Simulation summary

1. MoOF + O channel of gas-phase MoO2F dissociation: PBE0-D3(BJ)//ωB97X-D3(BJ) (remark: not checked against measurements) D_0 6.05 eV